Computed values

- lanthanum zirconium bromide LaZrBr₂, two-dimensional structure, ε_biax = +2.4% in plane: PET-OMat-S (machine-learned potential) strain energy 8.434 meV per atom, mean in-plane 2D stress (positive = tensile) 1.617 N/m
- Li₅NCl₂ in #166, under uniaxial strain of +1.5% in the [1-100] direction: PET-MAD-S 1.6 (machine-learned potential) strain energy 0.744 meV per atom, applied uniaxial stress (σ > 0 for tension) 1.141 GPa
- ruthenium cobalt silicide RuCo₃Si₄ in #146, under biaxial strain of +3% in the (10-10) plane: DFT (PBEsol) (remark: doubtful) strain energy 24.15 meV per atom
- Sn₃SSe₅ in #146, under biaxial strain of +0.75% in the (0001) plane: PBE+D3(BJ) strain energy 0.969 meV per atom, average of the two in-plane principal stresses (tension taken as positive) 0.835 GPa
- cubic BaSnO₃ in #221, under uniaxial strain of -1% in the [001] direction: rigid-ion Morse (force field) strain energy 0.975 meV per atom, applied uniaxial stress (σ > 0 for tension) -2.253 GPa
- NbSiC₂ in #156, under biaxial strain of -1% in the (0001) plane: PET-OMAD-S (machine-learned potential) strain energy 2.747 meV per atom, average of the two in-plane principal stresses (tension taken as positive) -3.662 GPa
- Zn3S2Se in P3m1, +2.4% biaxial strain in the (11-20) plane: PET-MAD-S 1.6 (machine-learned potential) strain energy 9.981 meV per atom, average of the two in-plane principal stresses (tension taken as positive) 3.131 GPa
- fluorite CaF₂, under +4.5% shear between [001] and [110]: DFT (PBEsol) strain energy 2.785 meV per atom, shear stress τ 1.490 GPa
- Ta in #229, +2.4% [110] uniaxial strain, lateral dimensions fixed: EAM (force field) strain energy 10.45 meV per atom, applied uniaxial stress (σ > 0 for tension) 8.260 GPa
- Mn-Ru-Pt-Ni compound MnRuPt₃Ni₃ in #99, under biaxial strain of +3% in the (001) plane: SevenNet-0 (machine-learned potential) (remark: doubtful: it relaxed to a cell whose proportions differ from the given one's by over 8%) strain energy 6.261 meV per atom, average of the two in-plane principal stresses (tension taken as positive) 2.777 GPa
- Mg2ZrTiS6 in R3, -1% uniaxial strain along [11-20]: PET-OMAD-S (machine-learned potential) strain energy 0.500 meV per atom, applied uniaxial stress (σ > 0 for tension) -0.821 GPa
- cubic ZnTe, under biaxial strain of +0.5% in the (001) plane: DFT (PBEsol) strain energy 0.175 meV per atom, average of the two in-plane principal stresses (tension taken as positive) 0.332 GPa
- Ta3NbO10 in Cm, +0.75% biaxial strain in the (100) plane: PET-OMat-S (machine-learned potential) strain energy 1.898 meV per atom, average of the two in-plane principal stresses (tension taken as positive) 2.895 GPa
- ordered In₀.₇₅Ga₀.₂₅P₀.₅As₀.₅ in #115, under +4.5% shear between [100] and [001]: PET-MAD-S 1.6 (machine-learned potential) strain energy 6.810 meV per atom, shear stress τ 1.901 GPa
- SiGe in Imm2, -1.5% biaxial strain in the (001) plane, other dimensions held: GFN1-xTB (tight binding) strain energy 6.052 meV per atom, average of the two in-plane principal stresses (tension taken as positive) -2.772 GPa
- B1 TiC, under biaxial strain of +1.5% in the (001) plane: PET-OMat-S (machine-learned potential) strain energy 7.134 meV per atom, average of the two in-plane principal stresses (tension taken as positive) 7.226 GPa
- barium boride BaB₆ in #221, under biaxial strain of -3.6% in the (110) plane: r2SCAN meta-GGA strain energy 38.24 meV per atom, average of the two in-plane principal stresses (tension taken as positive) -15.57 GPa
- yttrium gallium nitride YGaN₂ in #156, under biaxial strain of -1.2% in the (0001) plane: DFT (PBEsol) strain energy 2.103 meV per atom, average of the two in-plane principal stresses (tension taken as positive) -1.967 GPa
- IrPdGeSi in #6, +2.4% (100) biaxial strain, out-of-plane dimension fixed: MACE-MPA-0 (machine-learned potential) strain energy 17.56 meV per atom, average of the two in-plane principal stresses (tension taken as positive) 7.034 GPa
- Ge2SnSe2Te in Imm2, +3% shear strain between [001] and [100]: DFT (PBEsol) strain energy 3.381 meV per atom, shear stress τ 1.526 GPa
- zirconium vanadium oxide ZrV₃O₈ in #12, under uniaxial strain of -1% in the [010] direction: PET-OMat-S (machine-learned potential) strain energy 0.925 meV per atom, applied uniaxial stress (σ > 0 for tension) -2.681 GPa
- CuInP₂Se₆, two-dimensional structure, uniaxial Δa/a_0 = -1%, with a the shortest lattice vector: CHGNet 0.3.0 (machine-learned potential) strain energy -13.57 meV per atom, uniaxial stress (tension positive) 0.233 N/m
- niobium bromide NbBr₄ in #12, under biaxial strain of +4.5% in the (100) plane: rev-vdW-DF2 strain energy 13.36 meV per atom, average of the two in-plane principal stresses (tension taken as positive) 1.571 GPa
- ordered Hf₃Ta₀.₅Nb₀.₅C₄ in #12, under biaxial strain of -4.5% in the (001) plane: r2SCAN meta-GGA (remark: doubtful) strain energy 101.9 meV per atom